Formula, Method, Remark, Result
amorphous SiO2/largely crystalline HfO2 with an oxide layer whose cations are 50% Be and 50% Mg, r²SCAN with HSE06's opening, a learned potential made the glass, calculated slab gap 5.011 eV
R-3m Sr3V2O8(01-12) grown on Cc Cu2SnS3(010), r²SCAN+rVV10, -, work of separation 0.97 J/m²; shortest distance across 2.07 Å; interface dipole -1.98 eV
P2/c ScTaO4(110)/P4_2/mnm GeO2(100), r²SCAN+rVV10 with HSE06 band edges, -, valence offset (film less substrate) -0.42 eV; conduction offset (film less substrate) 1.62 eV
GdB2 in contact with Ge(110), r²SCAN, -, interface energy 0.37 J/m²